DFT results

ScNi2Si2 [I4/mmm] was studied in HISS, where its lowest optical phonon at the zone centre (negative if imaginary) equals 171.6 cm⁻¹.

MgRuSn2O6 [C2/m] was studied in r2SCAN meta-GGA (remark: doubtful: it relaxed to a cell whose proportions differ from the given one's by over 8%), where its density of states within about 0.2 eV of the Fermi level equals 0.361 states/eV per atom, its shear modulus (Hill average) equals 50.96 GPa, its Young's modulus (Hill average) equals 135.1 GPa, its largest spin moment on one atom equals 0.078 μB, its Poisson's ratio (Hill average) equals 0.326 and its longitudinal speed of sound in a polycrystal equals 5.462 km/s.

Within r2SCAN meta-GGA, magnesium gallium oxide (MgGa2O4) [Cmcm] is found to have a highest zone-centre vibration of the computed cell of 720.1 cm⁻¹.

Within GLLB-SC, BaMg2S3 [Immm] is found to have a calculated smallest direct gap of 4.478 eV.

ordered Cd0.25Hg0.25Zn0.5Te [P-42m] was studied in MACE-MPA-0+D3(BJ) (machine-learned potential), where its energy of formation equals -0.29 eV per atom.

Within DFT (PBEsol), ordered Ba0.5Sr0.5Zn2 [P6/mmm] is found to have an elastic constant C33 of 40.91 GPa, an elastic constant C44 of 5.97 GPa, a Drude plasma energy (mean over directions) of 4.664 eV, a Drude plasma energy (in the basal plane) of 5.114 eV, a Drude plasma energy (along c) of 3.601 eV and a resistivity times mean free path, ρλ (mean over directions) of 13.18 10⁻¹⁶ Ω m².

tin ditelluride (SnTe2) [P-3m1] was studied in BEEF-vdW, where its density of states within about 0.2 eV of the Fermi level equals 0.627 states/eV per atom and its mean Fermi velocity equals 7.965 10⁵ m/s.

BaSrWAlO6 [F-43m] was studied in DFT (PBEsol), where its longitudinal speed of sound in a polycrystal equals 6.591 km/s, its transverse speed of sound in a polycrystal equals 3.738 km/s and its elastic Debye temperature equals 542.1 K.

Within HSE06 hybrid DFT, ZrSiC2 [P3m1] (at 2.5 GPa) is found to have a calculated band gap of 1.44 eV.

Within HSE06 hybrid DFT, Fe2Pd2Al [R-3m] (remark: without LO-TO splitting) is found to have a top optical phonon of 294 cm⁻¹.

Within PBEsol+SOC, L12 MnPt3 [Pm-3m] (-1% biaxial strain in the (111) plane) is found to have a density of states within about 0.2 eV of the Fermi level of 0.855 states/eV per atom, a largest spin moment on one atom of 3.680 μB and a largest orbital moment on one atom, in size of 0.019 μB. In the lab, unstrained MnPt3 (Cu3Au type, Pm-3m) shows an ordered moment of 3.64 μB (for Mn, ordered state).

ordered Sn0.125Si0.875 [I-42m] (-1% biaxial strain in the (001) plane) was studied in PBEsol on HSE06 bands with spin–orbit coupling (remark: doubtful), where its electron mobility at 300 K (mean over directions) equals 1734 cm²/(V s), its electron mobility at 300 K (in the strained plane, on average) equals 1444 cm²/(V s), its electron mobility at 300 K (normal to the strained plane) equals 2313 cm²/(V s), its hole mobility at 300 K (mean over directions) equals 2255 cm²/(V s), its hole mobility at 300 K (in the strained plane, on average) equals 2289 cm²/(V s) and its hole mobility at 300 K (normal to the strained plane) equals 2186 cm²/(V s).